Simulation summary

DFT-LDA gives wurtzite Zn0.67Mg0.33O with scandium substituted on 8.33% of cation sites and a compensating cation-vacancy concentration of 4.17% of cation sites (zero stress, single Zn26Mg16Sc4O48 SQS, monodomain state) (remark: the same calculation in r2SCAN+rVV10 missed its lab check; uncertain, as one strain is very soft) a piezoelectric modulus d31 of -28.4 pm/V and a piezoelectric modulus d15 of -8.4 pm/V.